Calculated properties

a Ti4GeC2Bi(11-20) slab (P-6m2) (7.9 Å film) was studied in r²SCAN+SOC, where its computed energy band gap equals 0.0 eV.